Simulation summary

Nb2O4(SeO3) (space group Cc) (no spin) was studied in r²SCAN+rVV10, where its computed least direct gap equals 2.70 eV.
Ga2ReN3 (space group P3) was studied in r2SCAN, where its density equals 9.07 g/cm³, its energy above competing phases equals 106 meV/atom, its cohesive energy equals 4.95 eV/atom and its states at Fermi level equals 0.15 per eV per atom.
tetragonal Mn₄Nb₄TaP₄ (space group I4/m) was studied in r2SCAN, where its largest atomic moment equals 2.39 μB, its magnetisation equals 0.00 T, its size of the spin polarisation at Fermi level equals 0.00 % and its lead of parallel spins over the best other order equals -35 meV per magnetic atom.
hexagonal Mo₂WN₃ (space group P-62m) was studied in r2SCAN, where its volume equals 10 Å³ per atom.